Task: estimate the DFT (r2SCAN) result for PbNb2O6 [P21/c].
Answer: density ρ 6.76 g/cc and cohesive energy (E_coh) 6.18 eV atom⁻¹
Experimentally, PbNb2O6 (phase not stated) has a density of 6.6 g/cm³ (298 K).

Q: What does DFT (r2SCAN) give for orthorhombic Ca2In [#62]?
A: The density ρ is 3.36 g/cc, the energy relative to competing phases is -2 meV per atom, the cohesive energy (E_coh) is 2.66 eV atom⁻¹ and the density of states at the Fermi level is 0.65 per eV per atom.

Task: estimate the DFT (r2SCAN) result for trigonal CaPr2Cu4P4 [#164].
Answer: density ρ 5.68 g/cc, energy relative to competing phases 12 meV per atom and density of states at the Fermi level 0.08 per eV per atom

Q: What does DFT (r2SCAN) give for tetragonal YbNiBN [#129]?
A: The density ρ is 9.58 g/cc, the energy relative to competing phases is -56 meV per atom, the cohesive energy (E_coh) is 5.55 eV atom⁻¹ and the density of states at the Fermi level is 0.98 per eV per atom.

Task: estimate the DFT-PBEsol result for Ti2SnC [R3m].
Answer: density ρ 6.45 g/cc and density of states at the Fermi level 0.40 per eV per atom
In experiments on Ti2SnC (P63/mmc), the density is 6.4 g/cm³ (theoretical density from lattice parameters).

Task: estimate the DFT (r2SCAN) result for monoclinic K2MgTiS4 [#3].
Answer: density ρ 2.64 g/cc, energy relative to competing phases 74 meV per atom and cohesive energy (E_coh) 4.03 eV atom⁻¹

Task: estimate the DFT-PBEsol result for Ca3Bi2 [P-3m1].
Answer: density ρ 5.29 g/cc

Task: estimate the DFT (r2SCAN) result for monoclinic Er2Si2O7 [#12].
Answer: density ρ 5.97 g/cc and energy relative to competing phases -25 meV per atom
Experiment gives it a density of 5.78 g/cm³ (type C (monoclinic), powder, 293 K, pycnometer).

Task: estimate the DFT (r2SCAN) result for cubic LuYPd2 [#225].
Answer: density ρ 9.57 g/cc, cohesive energy (E_coh) 5.07 eV atom⁻¹ and density of states at the Fermi level 0.539 per eV per atom

Q: What does DFT (r2SCAN) give for monoclinic PtP2 [#15]?
A: The density ρ is 8.40 g/cc and the cohesive energy (E_coh) is 4.83 eV atom⁻¹.
In the lab, PtP2 (Pa-3) shows a density of 9.01 g/cm³ (298 K).

Q: What does DFT (r2SCAN) give for α-LiNH2 [I-4]?
A: The density ρ is 1.21 g/cc and the energy relative to competing phases is -83 meV per atom.
Measurements on LiNH2 (I-4) find a density of 1.18 g/cm³ (298 K).

Q: What does r²SCAN+rVV10 give for monoclinic WSb2O6 [#7]?
A: The density ρ is 6.95 g/cc, the energy relative to competing phases is -33 meV per atom and the cohesive energy (E_coh) is 5.33 eV atom⁻¹.
When WSb2O6 (tungstibite, P21212) is measured, the density is 6.9 g/cm³ (single crystal).

Q: What does DFT (r2SCAN) give for tetragonal CdIn2SiP4 [#121]?
A: The density ρ is 4.37 g/cc, the energy relative to competing phases is 5 meV per atom and the cohesive energy (E_coh) is 3.34 eV atom⁻¹.

Q: What does DFT (r2SCAN) give for HT-CuCN [R3m]?
A: The density ρ is 3.05 g/cc, the energy relative to competing phases is 361 meV per atom and the cohesive energy (E_coh) is 5.08 eV atom⁻¹.
In the lab, CuCN (phase not stated) shows a density of 2920 kg/m³, or 2.92 g/cm³ (298 K).

Q: What does r²SCAN+rVV10 give for rhombohedral Na2SrBe2H8 [#166]?
A: The density ρ is 2.00 g/cc, the energy relative to competing phases is 11 meV per atom and the cohesive energy (E_coh) is 2.77 eV atom⁻¹.

Q: What does DFT (r2SCAN) give for cubic perovskite BaSnO3?
A: The density ρ is 7.16 g/cc, the energy relative to competing phases is -36 meV per atom and the cohesive energy (E_coh) is 5.23 eV atom⁻¹.
When it is measured, the density is 7.23 g/cm³ (calculated from lattice parameter).